First-principles data

crystal & symmetry & system & theory & remark & result \\
\hline
CdGeN2 & R-3m & - & HSE & doubtful: it includes the strain energy of another functional's geometry & ΔE$_f$ 0.86 eV atom⁻¹ \\
Mg2CdZnTe4 & P-4m2 & at 1.5 GPa & GGA-PBEsol & doubtful: two programs disagree under PBEsol & extraordinary minus ordinary refractive index -0.045 \\